Calculated properties

r2SCAN gives the neutral Mg vacancy (VMg) in orthorhombic magnesium silicon nitride (space group Pna2_1) (supercell size: 32 atoms) a mean outward displacement of first-shell atoms from the defect site of 0.171 Å and a displacement d_max of the most displaced host atom of 0.254 Å.